Simulation summary

According to BLYP, the (110) surface of CaLa4Ag5 in P4/mmm (10.5 Å film) (remark: doubtful: it includes the strain energy of another functional's geometry) has a surface energy γ of 0.6 J m-2.
At the rev-vdW-DF2 level, Se substituting for S in 2H-WS2 in P63/mmc (1 in 16) (remark: doubtful: it includes the strain energy of another functional's geometry) shows a substitution energy of 0.6 eV.
According to HSE, the point defect Cu_Zn (site 2 of 3) in modified spinel zinc silicate (substitution level 1/8) has a computed largest gap near EF of 3.469 eV, a computed energy separation between the highest filled and lowest empty states of 3.469 eV, a net μ_spin per cell of 1 Bohr magnetons and a largest on-site spin moment of 0.778 Bohr magnetons. Measurements on undoped Zn2SiO4 (willemite, R-3) find a band gap of 5.4 eV.
At the HSE level, a (110) slab of Ga2GeSe in I-42d (thickness t = 10.1 Å) shows a surface energy γ of 0.6 J m-2.
At the LDA level, the point defect Cl_C in CuBC4N4 (copper(I) tetracyanoborate) in P-43m (substitution level 1/16) shows a net μ_spin per cell of 1 Bohr magnetons and a largest on-site spin moment of 0.704 Bohr magnetons.
At the r²SCAN level, the point defect V_As× (next to 1 B) in Al2BAs3 in Imm2 (periodic cell with 30 atoms) shows a max. displacement of host atoms of 0.532 angstrom.
At the PET-OMAD-S (machine-learned potential) level, Pt5Cu2Ga in Pbam shows a bulk modulus K of 217 GPa.
At the OFR2 level, the point defect Li_Cu in Cu2Al3 in P-3m1 (substitution level 1/12) (remark: doubtful: it includes the strain energy of another functional's geometry) shows a substitution energy of 0.7 eV.